Computed values

compound; symmetry; system; method; remark; result
HfZrO4; Pc, no. 7; (W_Hf + V_O) complex, polar orthorhombic phase, Hf and Zr in alternate (001) planes, charge +1, spin 1/2, on the O site with 2 Hf and 2 Zr at a mean 2.19 Å, about C1 symmetry, nucleus: Zr with 6 O at 2.06 to 2.23 Å, 3.41 Å from the atom with the most spin; HSE06; -; "spin density integrated over the atom's Voronoi cell -0.031 electrons; l = 0 projected spin population in the atom's PAW sphere -0.003 electrons; l = 1 component of the spin population in the atom's PAW sphere -0.001 electrons; d-orbital spin population in the atom's PAW sphere -0.012 electrons"
the aqueous conversion of [TaO(C6H8N3O2)(OH)2] (distorted octahedral, singlet, ligand bound by 1 amine N, 1 carboxyl O and 1 ring N, protonated at ring N) to [TaO(C6H8N3O2)(OH)2(H2O)] (octahedral, singlet, ligand bound by 1 amine N and 1 carboxyl O, protonated at ring N); -; "balanced by liquid water; ligand, in any protonation state: L-histidinate"; LC-ωPBE-D3(BJ)/SMD//B3LYP-D4 with no outer waters; not checked against measurements; standard Gibbs free energy change at 25 °C 23.5 kJ mol⁻¹
a 5-atom Ti cluster on bare GaN(10-10); -; lowest heaped or upright form; r2SCAN+rVV10; -; total Hirshfeld spin moment of the cluster 1.7 Bohr magnetons
tetragonal (P42/nmc) HfO2 co-doped with La on 3.12% and Y on 3.12% of the cation sites, with compensating vacancies on 1.56% of the O sites; -; 0 GPa, Hf30LaYO63 quasirandom supercell, single configuration; LDA; "the same calculation in r2SCAN+rVV10 missed its lab check; the tetragonal cell is distorted, and is tetragonal only on average"; E − E_Pca2_1 14.2 meV per formula unit